formula & case & method & remark & result \\
\hline
amorphous oxide with a metal composition of In:Ga:Zn = 4:1:1 & O atom (bonded to 2 In, 1 Ga and 1 Zn at 1.94 to 2.43 Å), defect-free, melt-quenched sample 5 & r²SCAN & such values missed their lab check; a learned potential made the glass & nuclear quadrupole coupling constant C_Q of ¹⁷O -2.34 MHz; EFG asymmetry parameter η 0.37 \\
amorphous In-Ga-O with In:Ga = 2:1 & O atom (bonded to 4 In; 3.72 Å from the defect) at interstitial H (charge -1; as a hydroxyl; nearest metals Ga at 2.4 Å, In at 2.6 Å, Ga at 2.8 Å, In at 3.0 Å and In at 3.1 Å) & LAK on r²SCAN geometries & such values missed their lab check; a learned potential made the glass; metals trap two of the electrons, and in HSE06 such forms are almost never as stable as charge +1 & nuclear quadrupole coupling constant C_Q of ¹⁷O -2.06 MHz \\